[DD-r2SCANH with spin-orbit coupling] monoclinic Ag2HgSiSe3S (Cm, No. 8): E_g^dir − E_g (DD-r2SCANH) = 0.07 eV
[DD-r2SCANH with spin-orbit coupling] orthorhombic MgGeN2 (Pna21): E_g^dir − E_g (DD-r2SCANH) = 0.00 eV
[DD-r2SCANH with spin-orbit coupling] orthorhombic Ta2SbS10 (P2_12_12, No. 18): E_g^dir − E_g (DD-r2SCANH) = 0.07 eV
[DD-r2SCANH with spin-orbit coupling] rhombohedral ordered Mg0.8Cd0.2S (R3m, No. 160): E_g^dir − E_g (DD-r2SCANH) = 0.00 eV
[DD-r2SCANH with spin-orbit coupling] orthorhombic KCuZrSe3 (Cmcm, No. 63): E_g^dir − E_g (DD-r2SCANH) = 0.00 eV
[DD-r2SCANH with spin-orbit coupling] tetragonal Cs5Te3 (I4/m, No. 87): E_g^dir − E_g (DD-r2SCANH) = 0.01 eV
[DD-r2SCANH with spin-orbit coupling] tetragonal lanthanum oxytelluride (I4/mmm, No. 139): E_g^dir − E_g (DD-r2SCANH) = 0.18 eV
[DD-r2SCANH with spin-orbit coupling] rhombohedral NaYSe2 (R-3m, No. 166): E_g^dir − E_g (DD-r2SCANH) = 1.08 eV
[DD-r2SCANH with spin-orbit coupling] BeCdSn2P4 (I-4): E_g^dir − E_g (DD-r2SCANH) = 0.02 eV
[DD-r2SCANH with spin-orbit coupling] trigonal ordered CdTe0.8Se0.2 (P3m1, No. 156): E_g^dir − E_g (DD-r2SCANH) = 0.00 eV
[DD-r2SCANH with spin-orbit coupling] Zn2GeTe4 (I-42m): E_g^dir − E_g (DD-r2SCANH) = 0.46 eV
[DD-r2SCANH with spin-orbit coupling] orthorhombic lutetium orthoaluminate (Pnma, No. 62): E_g^dir − E_g (DD-r2SCANH) = 0.00 eV
[DD-r2SCANH with spin-orbit coupling] cubic Sr2AuSb (Fm-3m, No. 225): E_g^dir − E_g (DD-r2SCANH) = 0.00 eV